r²SCAN+rVV10 gives MoCl5 adsorbed on bare CoSi2(111), ending in a Si-Co-Si trilayer (1.10 nm² cell) (remark: a lower, reacted state exists) a Δμ per cell on adsorption (positive for positive end outward) of -0.24 e Å, a work function change upon adsorption of 0.35 eV, a zero-point energy correction to the adsorption energy of 0.04 eV and an entropy change on adsorption (harmonic approximation, 250 °C, 1 bar) of -200 J/(mol K).
r²SCAN+rVV10 gives H2 adsorbed on a full inhibitor layer of butyltrihydroxysilane (bound by Si(nBu)(OH)3 → SiC4H11O3* + H*; 2.8 per nm²) on methylated amorphous SiO2 with 2.8 Si-CH3/nm² and 1.4 OH/nm² (model of SiOCH) (1.45 nm² cell) (remark: one patch of a glass that a learned potential made; the slab may have a lower form) a Δμ per cell on adsorption (positive for positive end outward) of 0.05 e Å, a zero-point energy correction to the adsorption energy of 0.05 eV and an entropy change on adsorption (harmonic approximation, 250 °C, 1 bar) of -65 J/(mol K).